With DFT (r2SCAN), we obtain for an O atom (bonded to 2 Ga and 1 Zn; 3.15 Å from the defect) at interstitial H (charge -1; as a hydroxyl; nearest metals Ga at 2.2 Å, Zn at 2.5 Å, Ga at 2.5 Å, Ga at 2.7 Å and Ga at 3.1 Å) in a-Ga-Zn-O (cation ratio Ga:Zn = 5:1) (remark: such values missed their lab check; a learned potential made the glass; metals trap two of the electrons; includes a lasting rearrangement of the glass) an electric quadrupole coupling constant C_Q of the O-17 nucleus of 4.91 MHz and an electric field gradient asymmetry parameter of 0.54.